According to r²SCAN+rVV10, tetragonal BaIrGe [P4/nmm] has an Ir–Ge nearest-neighbor distance of 2.47 Å and a Ba–Ge nearest-neighbor distance of 3.33 Å.